Calculated properties

* Au2RuBr6 (R-3), on the lattice of Ag2RuBr6: TM density of states within about 0.2 eV of the Fermi level 0.929 states/eV per atom, spin polarisation near the Fermi level -27.88 %, largest spin moment on one atom 0.634 μB
* MgLaCu₂P₂ (P3̄m1, #164): LDA density of states within about 0.2 eV of the Fermi level 0.272 states/eV per atom
* Heusler FeCo₂Ga, biaxial ε_∥ = +1.6%, (001) plane: optB86b-vdW density of states within about 0.2 eV of the Fermi level 0.300 states/eV per atom, mean Fermi velocity 5.650 10⁵ m/s, spin polarisation near the Fermi level 46.86 %, largest spin moment on one atom 2.736 μB, energy relative to the unstrained cell 4.023 meV/atom, mean in-plane stress, positive in tension 3.563 GPa
* LaNiIn₃ (I4̄m2, #119): rMS-RPBEl density of states within about 0.2 eV of the Fermi level 0.627 states/eV per atom
* LuPt₂Si₂ (I4/mmm, #139), fixed LuCr₂Si₂ cell: OFR2 density of states within about 0.2 eV of the Fermi level 0.377 states/eV per atom
* rock salt tantalum monocarbide (Fm3̄m, #225): rev-vdW-DF2 density of states within about 0.2 eV of the Fermi level 0.311 states/eV per atom, mean Fermi velocity 9.625 10⁵ m/s
* Sr2NiCuSb2 (P-6m2), +2.4% biaxial strain in the (0001) plane, other dimensions held: GGA-PBEsol density of states within about 0.2 eV of the Fermi level 0.672 states/eV per atom, energy relative to the unstrained cell 15.37 meV/atom, mean in-plane stress, positive in tension 3.832 GPa
* HfPtAl (P6₃/mmc, #194), fixed TiPtAl cell: AM05 density of states within about 0.2 eV of the Fermi level 0.474 states/eV per atom
* ZrZn₃ (P6₃/mmc, #194): MS2 density of states within about 0.2 eV of the Fermi level 0.411 states/eV per atom
* ScPd₅Al₄ (P4/mmm, #123): r2SCAN+rVV10 density of states within about 0.2 eV of the Fermi level 0.394 states/eV per atom
* Os₂S₅ (C2/m, #12): optB86b-vdW (remark: doubtful) density of states within about 0.2 eV of the Fermi level 0.384 states/eV per atom
* ordered W₀.₅Mo₀.₅Al (Pmmm, #47): GGA-PBEsol density of states within about 0.2 eV of the Fermi level 0.628 states/eV per atom
* CsRbAuF₆ (Cm, #8), under biaxial strain of +3% in the (010) plane, other dimensions fixed: HSE (remark: doubtful: the average over energy may be far from the value at the Fermi level itself, and can even change the other way) density of states within about 0.2 eV of the Fermi level 0.587 states/eV per atom
* Mn2GaGe (I4mm): AM05 (remark: doubtful: the result may owe much to the strain of another method's geometry) density of states within about 0.2 eV of the Fermi level 0.923 states/eV per atom, mean Fermi velocity 2.617 10⁵ m/s, spin polarisation near the Fermi level -26.31 %, largest spin moment on one atom 2.857 μB
* Pd₅Sn (C2/m, #12): GGA-PBEsol density of states within about 0.2 eV of the Fermi level 0.592 states/eV per atom, shear modulus (Hill average) 52.58 GPa, Young's modulus (Hill average) 144.4 GPa, Poisson's ratio (Hill average) 0.373, longitudinal speed of sound in a polycrystal 4.689 km/s, transverse speed of sound in a polycrystal 2.111 km/s
* CaAg4P2 (Cmmm), -0.8% biaxial strain in the (001) plane: LDA density of states within about 0.2 eV of the Fermi level 0.261 states/eV per atom
* ZrTiAg (I4mm), +2% uniaxial strain along [100], other dimensions held: r²SCAN density of states within about 0.2 eV of the Fermi level 0.576 states/eV per atom, mean Fermi velocity 3.551 10⁵ m/s, energy relative to the unstrained cell 3.884 meV/atom, uniaxial stress, positive in tension 3.250 GPa
* ZrBiSe (Immm, #71), fixed ZrSbSe cell: LDA density of states within about 0.2 eV of the Fermi level 0.180 states/eV per atom
* AgCu2I4 (P-42m), +2.4% biaxial strain in the (001) plane: optB86b-vdW (remark: doubtful: the average over energy may be far from the value at the Fermi level itself, and can even change the other way) density of states within about 0.2 eV of the Fermi level 0.803 states/eV per atom
* TiCd2 (P6/mmm): LDA density of states within about 0.2 eV of the Fermi level 0.923 states/eV per atom, mean Fermi velocity 2.994 10⁵ m/s, shear modulus (Hill average) 51.39 GPa, Young's modulus (Hill average) 133.2 GPa, elastic constant C11 197.3 GPa, elastic constant C12 90.86 GPa
* ZrTiIr (Imma, #74): HISS density of states within about 0.2 eV of the Fermi level 0.519 states/eV per atom
* AlScZr₂ (Pmm2, #25): SCAN density of states within about 0.2 eV of the Fermi level 1.198 states/eV per atom, mean Fermi velocity 2.322 10⁵ m/s
* HfZr4Ag (P4/mmm): HISS+SOC density of states within about 0.2 eV of the Fermi level 0.819 states/eV per atom
* Sc₃HfCu₂ (P4/mmm, #123): HSE density of states within about 0.2 eV of the Fermi level 0.664 states/eV per atom